According to PET-OMat-S (machine-learned potential), CaAg5AlGa (Cmcm) has a Hill-averaged shear modulus G_H of 16.08 GPa, a modulus of elasticity (Hill average) of 44.51 GPa, a ν (Hill average) of 0.384, a v_L (polycrystal) of 3.399 km/s, an isotropic aggregate V_S of 1.475 km/s and a θ_D^el of 185.9 K.
According to PET-OMat-S (machine-learned potential), orthorhombic Hf4MnRu (No. 59) has a Hill-averaged shear modulus G_H of 64.96 GPa, a modulus of elasticity (Hill average) of 168.6 GPa, a ν (Hill average) of 0.297, a v_L (polycrystal) of 4.144 km/s, an isotropic aggregate V_S of 2.226 km/s and a θ_D^el of 280.5 K.
According to PET-OMat-S (machine-learned potential), triclinic ZnInGaSe3Te (No. 1) (P1-type order, 67% pairs of dissimilar atoms) has a Hill-averaged shear modulus G_H of 18.21 GPa, a modulus of elasticity (Hill average) of 45.57 GPa, a frequency of the highest optical mode at Γ in the computed cell of 237.2 cm⁻¹, an energy measured from that of the P1 ordering with an unlike-pair fraction of 100% of 5.569 meV per atom, a ν (Hill average) of 0.251 and a v_L (polycrystal) of 3.286 km/s.
According to MACE-MPA-0 (machine-learned potential), trigonal Pb3GeSn2 (No. 156) has a Hill-averaged shear modulus G_H of 8.68 GPa, a modulus of elasticity (Hill average) of 23.77 GPa, a C11 of 42.94 GPa, a C12 of 25.49 GPa, a C13 of 23.49 GPa and a C33 of 42.13 GPa.